{"formula": "InGa3Al2As2Sb4", "sg": "P1", "case": "P1 order with 43% unlike pairs", "xc": "HSE06 hybrid DFT", "energy difference ΔE with respect to the P1 arrangement having 50% dissimilar-atom pairs [meV/atom]": 6.870}